Simulation summary

bare Ru(0001), reaction [I]* + Hf(NMe2)4 → NMe2* + [I]Hf(NMe2)3* (Hf(NMe2)4 = tetrakis(dimethylamido)hafnium) at a full inhibitor layer of iodoethane (bound by EtI → C2H4* + I* + ½ H2; 2.5 per nm²), less one molecule per cell,, 1.57 nm² cell; r2SCAN+rVV10; interatomic distance between the reacting hafnium and iodine atoms at the transition state 3.46 angstrom; interatomic distance between the reacting hafnium and nitrogen atoms at the transition state 3.29 angstrom; interatomic distance between the reacting nitrogen and ruthenium atoms at the transition state 2.06 angstrom